Formula & Case & Theory & Remark & Zn 1s XPS binding energy shift (initial-state approximation) referenced to the mean of all Zn sites in the defect-free film [eV] & Initial-state ΔBE(Zn 1s) vs. the same atom without the defect [eV] \\
\hline
amorphous InGaZnO4 & Zn atom (bonded to 3 O; to 4 O without the defect; 2.68 Å from the defect) at interstitial H (charge -1; as a hydroxyl; nearest metals Ga at 2.4 Å, Zn at 2.7 Å, In at 2.7 Å, Ga at 2.9 Å and Ga at 3.0 Å) & r2SCAN meta-GGA & not checked against measurements; a learned potential made the glass; metals trap two of the electrons, and in HSE06 such forms are almost never as stable as charge +1; includes a lasting rearrangement of the glass; without the cell's charged background, about 0.2 eV higher per unit of positive charge; with the core hole its sign may differ & 1.13 & 0.39 \\
amorphous InGaZnO_x (In/Ga/Zn molar ratio 4/2/3) & Zn atom (neighbours O at 1.94, 1.94 and 2.01 Å; H at 1.70 Å; nearest metal In at 2.97 Å; 1.7 Å from the defect) at interstitial H (charge -1; as H on metal; nearest metals Zn at 1.7 Å, Zn at 1.8 Å, In at 2.4 Å, In at 3.2 Å and Ga at 3.2 Å) & r2SCAN meta-GGA & not checked against measurements; a learned potential made the glass; usually not the lowest form at this charge; includes a lasting rearrangement of the glass; without the cell's charged background, about 0.2 eV higher per unit of positive charge; with the core hole its sign may differ & 0.48 & 0.27 \\
amorphous InGaZnO_x (In/Ga/Zn molar ratio 1/3/6) & Zn atom (bonded to 4 O; 3.91 Å from the defect) at an O vacancy holding two H (charge +2; as one H on metal and a hydroxyl; the missing O was bonded to 1 In, 1 Ga and 2 Zn; nearest metals Ga at 1.9 Å, Zn at 2.0 Å, Zn at 2.2 Å, In at 3.1 Å and Ga at 3.5 Å) & r2SCAN meta-GGA & not checked against measurements; a learned potential made the glass; without the cell's charged background, about 0.2 eV higher per unit of positive charge; with the core hole its sign may differ & -0.55 & 0.04 \\
amorphous InGaZnO_x (In/Ga/Zn molar ratio 5/1/6) & Zn atom (bonded to 4 O; 3.43 Å from the defect) at an O vacancy holding two H (charge +2; as one H on metal and a hydroxyl; the missing O was bonded to 2 In and 1 Ga; nearest metals Ga at 1.7 Å, In at 2.1 Å, Zn at 3.2 Å, In at 3.3 Å and Zn at 3.4 Å) & r2SCAN meta-GGA & not checked against measurements; a learned potential made the glass; without the cell's charged background, about 0.2 eV higher per unit of positive charge; with the core hole its sign may differ & -0.28 & -0.07 \\
amorphous In-Ga-Zn oxide (In:Ga:Zn = 2:1:2) & Zn atom (bonded to 4 O and 1 H; to 4 O without the defect; 2.03 Å from the defect) at an O vacancy holding one H (charge +1; as H on metal; the missing O was bonded to 2 Ga and 1 Zn; nearest metals Ga at 1.8 Å, Zn at 2.1 Å, Ga at 2.3 Å, Zn at 2.9 Å and In at 3.2 Å) & r2SCAN meta-GGA & not checked against measurements; a learned potential made the glass; without the cell's charged background, about 0.2 eV higher per unit of positive charge; with the core hole its sign may differ & 0.39 & 0.05 \\
In-Zn-O in the amorphous phase (In:Zn at. ratio 1:3) & Zn atom (neighbours O at 1.94, 1.96 and 1.97 Å; H at 1.74 Å; nearest metal Zn at 3.03 Å; 1.74 Å from the defect) at an O vacancy holding one H (charge +1; as H on metal; the missing O was bonded to 1 In and 3 Zn; nearest metals Zn at 1.9 Å, In at 2.1 Å, Zn at 2.3 Å, Zn at 2.8 Å and Zn at 3.2 Å) & r2SCAN meta-GGA & not checked against measurements; a learned potential made the glass; without the cell's charged background, about 0.2 eV higher per unit of positive charge; with the core hole its sign may differ & 0.80 & 0.51 \\
In-Zn-O in the amorphous phase (In:Zn at. ratio 1:2) & Zn atom (with a share of the trapped electrons; neighbours O at 1.93, 1.98 and 2.01 Å; nearest metal In at 2.77 Å; 2.1 Å from the defect) at an O vacancy (charge 0; the missing O was bonded to 3 In and 1 Zn; nearest metals In at 1.2 Å, Zn at 2.1 Å, In at 2.3 Å, In at 3.1 Å and In at 3.2 Å) & r2SCAN meta-GGA & not checked against measurements; a learned potential made the glass; the structure isn't a minimum in HSE06; with the core hole its sign may differ & 0.46 & 0.76 \\